We ran PBEsol on Cs2SrPb2Se4 (C2/m) ((001) plane strained biaxially by -1%) and found that its lowest zone-center optical phonon frequency (negative if imaginary) is 28.24 cm-1. When CsLiMnTe2 (I-4m2) ((001) biaxial strain, ε∥ = +1.6%, ε⊥ = 0) is calculated with SevenNet-0 (machine-learned potential) (remark: not the ground state), the lowest zone-center optical phonon frequency (negative if imaginary) is 32.95 cm-1. Experiment gives unstrained BeO (P63mc) an electronic permittivity of 2.93 (infrared Lorentz oscillator parameter). Experiment gives unstrained BeO (hexagonal, P63mc) a refractive index of 1.72 (at 589 nm). We ran PBEsol on wurtzite BeO ((10-10) biaxial strain, ε∥ = +2%, ε⊥ = 0) and found that its lowest zone-center optical phonon frequency (negative if imaginary) is 317.4 cm-1, its mean electronic dielectric constant ε∞ is 3.138 and its polarization-averaged long-wavelength refractive index is 1.771. When Mg2MnHgTe4 (P3m1) is calculated with PBEsol (remark: not the ground state), the lowest zone-center optical phonon frequency (negative if imaginary) is 20.51 cm-1. When In4Al4P3As5 (Cm) is calculated with r2SCAN, the lowest zone-center optical phonon frequency (negative if imaginary) is 46.28 cm-1. When AuAsO2 (P21/m) ((001) plane strained biaxially by -1.6%) is calculated with r2SCAN (remark: doubtful: this method may have relaxed the cell to another structure than the given one), the lowest zone-center optical phonon frequency (negative if imaginary) is 63.27 cm-1 and the mean electronic dielectric constant ε∞ is 6.328. When γ-Mg2GeO4 (uniaxial ε_[001] = +3%, ε⊥ = 0) is calculated with rigid-ion Morse (force field), the lowest zone-center optical phonon frequency (negative if imaginary) is 183.5 cm-1. When SrCo2Ge2 (I4/mmm) is calculated with r2SCAN, the lowest zone-center optical phonon frequency (negative if imaginary) is 139.8 cm-1. When PbMoF6 (R-3m) (lattice parameters set to BaMoF6 values) is calculated with PBEsol, the lowest zone-center optical phonon frequency (negative if imaginary) is 62.11 cm-1. When Fr2Cs3RbH6 (Cm) is calculated with PET-MAD-S 1.6 (machine-learned potential), the lowest zone-center optical phonon frequency (negative if imaginary) is 29.47 cm-1. We ran PBEsol on PtSbTe (Pmn21) and found that its lowest zone-center optical phonon frequency (negative if imaginary) is 59.75 cm-1, its electron-phonon coupling parameter is 0.534 and its mean free path le of conduction electrons at room temperature is 5.710 nm. When Na2AuCl (Fm-3m) is calculated with HSEsol, the lowest zone-center optical phonon frequency (negative if imaginary) is 72.98 cm-1. We ran PBEsol on ZrAuIn2 (P4/mmm) and found that its lowest zone-center optical phonon frequency (negative if imaginary) is 62.02 cm-1. We ran HSE06 on Zr3TaC (Pm-3m) and found that its lowest zone-center optical phonon frequency (negative if imaginary) is 106.9 cm-1. We ran PET-OMAD-S (machine-learned potential) on Lu10CuAu (I4/mmm) (-1.2% uniaxial strain along [001]) and found that its lowest zone-center optical phonon frequency (negative if imaginary) is 43.97 cm-1. When Li3NbS3Te (R3m) ((0001) plane strained biaxially by +2%) is calculated with r2SCAN, the lowest zone-center optical phonon frequency (negative if imaginary) is 59.46 cm-1, the mean electronic dielectric constant ε∞ is 3.330 and the polarization-averaged long-wavelength refractive index is 1.825. We ran r2SCAN on MgZnHfTiN4 (P2/m) ((001) plane strained biaxially by +2.4%) and found that its lowest zone-center optical phonon frequency (negative if imaginary) is -242.5 cm-1. When Ca3Y (Pm-3m) is calculated with PBEsol, the lowest zone-center optical phonon frequency (negative if imaginary) is 115.2 cm-1, the electron-phonon coupling parameter is 0.773 and the mean free path le of conduction electrons at room temperature is 2.639 nm. We ran HSE06 on HfTaNbC3 (P-3m1) and found that its lowest zone-center optical phonon frequency (negative if imaginary) is 81.53 cm-1. We ran SevenNet-l3i5 (machine-learned potential) on HfPd3Au2 (Cmmm) and found that its lowest zone-center optical phonon frequency (negative if imaginary) is 74.20 cm-1. When Sb2S2Se (R-3m) ((0001) biaxial strain, ε∥ = -2.25%, ε⊥ = 0) is calculated with LDA (remark: doubtful: it relaxed to a cell whose proportions differ from the given one's by over 8%), the lowest zone-center optical phonon frequency (negative if imaginary) is 70.12 cm-1. When Ba2Mn2FeCoP4 (C222) is calculated with HSE06, the lowest zone-center optical phonon frequency (negative if imaginary) is 80.34 cm-1. We ran rVV10 on InGaTe3 (P21/m) and found that its lowest zone-center optical phonon frequency (negative if imaginary) is 23.47 cm-1. We ran r2SCAN on Ra2ZrSnO6 (Fm-3m) ((001) biaxial strain, ε∥ = +2%, ε⊥ = 0) and found that its lowest zone-center optical phonon frequency (negative if imaginary) is 88.14 cm-1, its mean electronic dielectric constant ε∞ is 4.415, its polarization-averaged long-wavelength refractive index is 2.101 and its birefringence Δn (ne − no) is -0.001. When TiPtSi (F-43m) (under 6 GPa pressure) is calculated with PBEsol, the lowest zone-center optical phonon frequency (negative if imaginary) is 274.3 cm-1, the average κL at room temperature is 39.81 W/mK and the average κL at room temperature (isotopically pure) is 41.83 W/mK. We ran PET-OMat-S (machine-learned potential) on Ti2Mo2C3 (C2/m) and found that its lowest zone-center optical phonon frequency (negative if imaginary) is 179.7 cm-1. When MnCoPtNi (Pmmm) is calculated with PBEsol, the lowest zone-center optical phonon frequency (negative if imaginary) is 156.5 cm-1. We ran r2SCAN on Lu2In2GaN5 (R-3m) and found that its lowest zone-center optical phonon frequency (negative if imaginary) is 55.00 cm-1, its mean electronic dielectric constant ε∞ is 8.267 and its polarization-averaged long-wavelength refractive index is 2.875. When MgSiAs2 (Pna21) is calculated with r2SCAN, the lowest zone-center optical phonon frequency (negative if imaginary) is 66.16 cm-1. We ran r2SCAN on Pt2Au3 (R-3m) ((0001) plane strained biaxially by -2%) and found that its lowest zone-center optical phonon frequency (negative if imaginary) is 23.22 cm-1. We ran rVV10 on Li2H6PtO6 (P-3) ((0001) biaxial strain, ε∥ = -2.25%, ε⊥ = 0) and found that its lowest zone-center optical phonon frequency (negative if imaginary) is 182.9 cm-1. When TiNb2Al9 (Fmmm) (under 2.5 GPa pressure) is calculated with r2SCAN, the lowest zone-center optical phonon frequency (negative if imaginary) is 134.3 cm-1.